DFT (PBE) predicts that ClMoS in No. 216 has a calculated band gap of 0.79 eV.
hybrid DFT (HSE06) predicts that BaNb2V2O11 in R-3m has a calculated band gap of 3.58 eV.
r²SCAN+U gives CrTc₃O₆ (chromium technetium oxide) in No. 1 a formation energy of -1.59 eV/atom.
When TiCl2 (P-3m1) is measured, the density is 3.13 g/cm³ (298 K, printed as relative density). r²SCAN+U predicts that TiCl₂ (titanium chloride) in No. 164 has a density of 2.69 g/cm³ and an energy above competing phases of -88 meV/atom.
DFT (PBE) gives BaCa2I3Br3 in P2/m a calculated least direct gap of 3.83 eV.
r²SCAN+rVV10 predicts that BaSrAgSb (barium strontium silver antimonide) in No. 216 has a density of 5.72 g/cm³, an energy above competing phases of 81 meV/atom and a cohesive energy of 3.35 eV/atom.
hybrid DFT (HSE06) predicts that BLaS₃ in No. 33 has a volume of 21.1 Å³/atom.
hybrid DFT (HSE06) predicts that LiSmS2 in R-3m (remark: 4f levels left out) has a calculated band gap of 2.47 eV.
DFT (r2SCAN) gives the (111) face of ZrCd₂Tl intermetallic in No. 123 a work function of 4.13 eV.
DFT (PBE) predicts that Cs₅GdO₄ (cesium gadolinium oxide) in No. 82 has a volume of 36.1 Å³/atom.
hybrid DFT (HSE06) gives SiAsH in R-3 a calculated band gap of 2.78 eV.
DFT (PBE) gives Ti₂VIr₃Ga₃ intermetallic in No. 194 a density of 11.70 g/cm³, an energy above competing phases of 21 meV/atom, a cohesive energy of 5.69 eV/atom and a states at Fermi level of 0.51 per eV per atom.
DFT (r2SCAN) gives Ca₂AcRuO₆ (calcium actinium ruthenium oxide) in No. 4 a volume of 13.6 Å³/atom.
DFT (r2SCAN) predicts that OPoS in No. 129 has a formation energy of -0.48 eV/atom.
DFT (PBEsol) predicts that Mg₃Co₈Ni₁₂B₆ (magnesium cobalt nickel boride) in No. 225 has a volume of 9.8 Å³/atom.
r²SCAN+U predicts that MnWO4 in I41md has a calculated least direct gap of 1.82 eV.